Formula  Space group  System  Theory  Remark  Result
clean m-HfO$_2$(001)  -  F atom (bonded to C; F-C 1.30 Å; one of 2 alike) of intact adsorbed hexafluorobutadiene, at a coverage of 0.95/nm²  r2SCAN+rVV10  the surface is metastable, as it has a lower form; at best metastable, as a reacted form is lower; a bond of the surface opens  vertical distance above the highest heavy atom of the adsorbate-free surface 4.0 Å
cubic diamond (carbon)  -  substitutional Tc (TcC), charge +1, spin 1, about Td symmetry, nucleus: C with 4 C at 1.52 to 1.54 Å, 5.06 Å from the atom with the most spin, mean of 12 alike  r2SCAN on HSE06 geometries  -  atomic spin population (Voronoi partitioning) 0.002 electrons
SiH(NMe2)3 adsorbed on W(110), with half a layer of O in threefold hollows (2×1)  -  associative (non-dissociative) adsorption at 0.88 nm⁻²  r2SCAN+rVV10  at best metastable, as a reacted form is lower in r2SCAN+rVV10  shortest N-W bond length between adsorbate and surface 2.29 Å; shortest Si-O bond length between adsorbate and surface 1.82 Å; largest change in d(Si–N) from the free to the adsorbed molecule 0.234 Å; largest change in d(C–N) from the free to the adsorbed molecule 0.041 Å; largest change in d(C–H) from the free to the adsorbed molecule -0.013 Å
TiO$_2$(101) (anatase, clean surface)  -  surface Ti atom (bonded to 5 O, and to O of the adsorbate; 0.7 Å below the adsorbate-free surface's top heavy atom) beside intact adsorbed iPrOH, at a coverage of 0.86/nm²  r2SCAN ΔSCF on r2SCAN+rVV10 geometries  its calibration, in a metal, may not carry over; less sure for a transition metal in a compound  BE(Ti 2p3/2) relative to E$_{vac}$ of the surface prior to adsorption (single-line experimental calibration) 463.44 eV
hcp-Ru STGB (11$\bar{2}$1)[1$\bar{1}$00] with Ga solute  -  1 solute atom per 0.84 nm²  RPBE  only its sign in r2SCAN was checked against measurements  Rice-Wang change in work of separation per solute atom, solute left in its as-cleaved position (negative if embrittling) -1.31 eV
surface reaction N$_2$O_ads → NO_ads + N_ads on Rh(111) with 3.0 × 10¹⁴ cm⁻² of preadsorbed CH$_2$CHCH$_2$  -  surface cell area 1.01 nm²  r2SCAN+rVV10//rev-vdW-DF2  the same calculation in rev-vdW-DF2 missed its lab check on clean surfaces' barriers; the slab's lower magnetic state isn't used  barrier height from the adsorbed reactant to the transition state 0.19 eV; reverse activation barrier from the separately adsorbed products 2.13 eV; apparent activation energy relative to the gas-phase reactant -0.75 eV; ΔE$_a$,app (covered − clean), with gas-phase reference states -0.12 eV
elementary step Ir(acac)3* → Ir(CH$_3$C(O)CC(CH$_3$)O)(acac)2* + H* on Ir(211) with 5.5 O nm⁻² preadsorbed  -  1.82 nm² cell, acac: acetylacetonate  r2SCAN+rVV10//rev-vdW-DF2  the same calculation in rev-vdW-DF2 missed its lab check on clean surfaces' barriers; the layer rearranges into a higher form than its reference, and a lower one may exist; the search may have missed a lower arrangement of the layer  barrier height from the adsorbed reactant to the transition state 1.23 eV; ΔE$_a$,app (covered − clean), with gas-phase reference states 1.96 eV
alpha-quartz silica  -  Ir at the Si position (IrSi), charge -2, spin 1/2, about C1 symmetry, nucleus: O with 1 Si at 1.58 Å and 1 Ir at 2.03 Å, 2.03 Å from the atom with the most spin  DD-PBE0 on HSE06 geometries  -  ¹⁷O A$_{iso}$ -1.17 MHz; ¹⁷O dipolar hyperfine coupling T (A∥ = a$_{iso}$ + 2T) -3.15 MHz; atomic spin population (Voronoi partitioning) 0.020 electrons
HCl-treated Si(110) (starting termination of one H per top Si, uptake of 0.8 HCl per nm²)  -  recoil ejection of SiCl from the surface, single 10.49 eV recoil event, entire SiCl fragment knocked perpendicularly away from the surface, initially held by 3 Si–Si bonds with its Si atom 2.59 Å lower than the highest atom, lateral cell area 1.25 nm², 0 K  r2SCAN molecular dynamics  -  restoring force on SiCl at 9.31 fs 3.02 eV/Å; restoring force on SiCl at 19.17 fs 3.96 eV/Å; restoring force on SiCl at 31.51 fs 4.05 eV/Å; restoring force on SiCl at 43.43 fs 3.80 eV/Å; restoring force on SiCl at 61 fs 2.39 eV/Å; restoring force on SiCl at 83 fs 2.18 eV/Å
gaseous AlMe2(dmp)  -  name: (3-dimethylaminopropyl)dimethylaluminium  G0W0@ωB97X-D3(BJ)//ωB97X-D3(BJ)  not checked against measurements  binding energy of occupied level 20 counted down from the HOMO, degenerate levels counted once 24.8 eV; binding energy of occupied level 21 counted down from the HOMO, degenerate levels counted once 29.6 eV
single Ne atom on a freestanding 1H-WSe$_2$ monolayer with one Se vacancy in the top surface  -  transition-state structure for through-plane transport  r2SCAN+rVV10  bonds of the sheet break open; new bonds form within the sheet  highest harmonic vibrational frequency of the guest (sheet fixed) 395 cm-1; guest harmonic frequency ω (mode 2 in descending order, sheet held rigid) 232 cm-1; imag. freq. along the path (fixed sheet) 143 cm-1
the reaction HfCp2Cl* → HfCp2* + Cl* on Hf/N-terminated HfN(100)  -  -  optB88-vdW//rev-vdW-DF2  this method puts whole depositions too far uphill  ΔE of reaction with adsorbates at infinite separation 0.10 eV
titanium nitride (TiN)  Fm$\bar{3}$m  close-packed step with a square microfacet (A-step) on the N termination of the (111) surface, not reconstructed, height of one monolayer  LDA on rescaled PBEsol geometries  not checked against measurements; the unreconstructed terrace may be unstable against steps; fitted to a few narrow terraces  step interaction parameter A (E$_{int}$/L = A/w² for step length L and terrace width w) 1991 meV Å
4H-silicon carbide  P6$_3$mc  interstitial H atom adjacent to Ga at the Si position (H$_{i}$–Ga$_{Si}$), 4H polytype, charge -1, spin 1/2, on the quasi-cubic site of Si, about Cs symmetry, nucleus: Si with 4 C at 1.89 to 1.91 Å and 1 H at 2.00 Å, 2.0 Å from the atom with the most spin  PBEsol on HSE06 geometries  this charge is never the stable one; the isotropic part lacks core polarization  isotropic hyperfine constant a(²⁹Si) -43.7 MHz; b(²⁹Si) (A∥ = a + 2b) 0.17 MHz
aluminum nitride (AlN)  -  Re at the Al position (ReAl), total magnetization (μB): 1 for q = +1, 0 for q = 0  DD-r2SCAN  such values missed their lab check  vertical luminescence energy for conduction-band electron capture, initial defect charge +1 2.16 eV; E$_{abs}$ for electron photoemission to the conduction band from q = 0 (vertical) 3.66 eV; vertical emission energy for radiative hole capture at charge state 0 2.99 eV; vertical photoionization energy for hole emission from charge state +1 4.49 eV
gallium phosphide (GaP)  F$\bar{4}$3m  lattice Ga atom given an initial recoil energy, primary knock-on atom with 4 bonds to P, initial kinetic energy 11.9 eV, directed along [0.34 0.92 -1], 49° from head-on with a bonded neighbor, aimed 1.0 Å wide of the Ga atom 3.7 Å ahead, one 144-atom simulation at 0 K  r2SCAN molecular dynamics  -  distance of the primary knock-on atom (PKA) from its initial position at 59.97 fs 2.57 Å; distance of the primary knock-on atom (PKA) from its initial position at 89.34 fs 3.11 Å; distance of the primary knock-on atom (PKA) from its initial position at 131.08 fs 3.53 Å; distance of the primary knock-on atom (PKA) from its initial position at 193.69 fs 3.77 Å; distance of the primary knock-on atom (PKA) from its initial position at 292.82 fs 3.81 Å; distance of the primary knock-on atom (PKA) from its initial position at 433.7 fs 4.58 Å
monoclinic gallium oxide  -  Ca at the Ga position adjacent to Al at the Ga position (CaGa–AlGa), charge 0, spin 1/2, on the Ga site with 6 O at a mean 2.00 Å and the Ga site with 6 O at a mean 2.00 Å, about C1 symmetry, nucleus: Ga with 4 O at 1.83 to 1.87 Å, 4.19 Å from the atom with the most spin  PBEsol on HSE06 geometries  the isotropic part lacks core polarization  Fermi contact term for ⁶⁹Ga -9.12 MHz; anisotropic part (A∥ − a$_{iso}$)/2 of the ⁶⁹Ga hyperfine interaction 1.40 MHz
clean Cu(111) surface  -  N atom (bonded to 2 H and C, and to Cu of the surface) of intact adsorbed tBuNH2, at a coverage of 1.14/nm²  r2SCAN ΔSCF on r2SCAN+rVV10 geometries  its lab check passed, but had no case like this  N 1s core-level binding energy (CLBE, Fermi-level reference, aligned to one measured peak) 399.52 eV
indium nitride (InN)  P6$_3$mc  B4 structure, tensile axis ∥ [10$\bar{1}$0], uniaxial stress state  GGA-PBEsol  the same calculation in r2SCAN missed its lab check  ideal tensile strength (first maximum of the true stress) 23.1 GPa
boron nitride (BN)  F$\bar{4}$3m  Si at the B position adjacent to C at the B position (SiB–CB), charge +1, spin 1/2, about Cs symmetry, nucleus: B with 4 N at 1.54 to 1.57 Å, 2.32 Å from the atom with the most spin, mean of 2 alike  r2SCAN on HSE06 geometries  this charge is never the stable one; in a test radical the isotropic part was over 25% off the all-electron value  isotropic ¹¹B hyperfine coupling constant 21.6 MHz; ¹¹B anisotropic hyperfine constant b (A∥ = a + 2b) 1.53 MHz
rhodium silicide (RhSi)  Pnma  interstitial Ta atom (Ta$_{i}$)  optB86b-vdW on r2SCAN geometries  not checked against measurements; it pushes an atom of Rh off its site  heat of solution of Ta from bulk tantalum 3.61 eV
wurtzite Zn$_{0.67}$Mg$_{0.33}$O with 8.33% of the anions replaced by S  -  σ = 0, single SQS configuration, Zn$_{32}$Mg$_{16}$O$_{44}$S$_4$  HSE  not checked against measurements  √(C$_{33}$^D/ρ) 6.78 km s⁻¹
bare GaN(10$\bar{1}$0) surface  -  surface N atom (bonded to 3 Ga, and to O of the adsorbate; 0.1 Å below the adsorbate-free surface's top heavy atom) beside intact adsorbed O2, at a coverage of 1.01/nm²  HSE06 ΔSCF on r2SCAN+rVV10 geometries  its lab check passed, but had no case like this  BE(N 1s) relative to E$_{vac}$ of the surface prior to adsorption (single-line experimental calibration) 403.24 eV; N 1s binding energy shift relative to the substrate peak 1.45 eV
Si/Ti-terminated Ti$_5$Si$_3$(0001) with one Ti atom 5.1 Å below the surface replaced by Sb  -  -  BEEF-vdW on rescaled rev-vdW-DF2 geometries  the same calculation in rev-vdW-DF2 missed its lab check on pure metals  E$_{form}$(Sb_Ti) with respect to SbH$_3$(g) − 3/2 H$_2$(g) and solid Ti 1.29 eV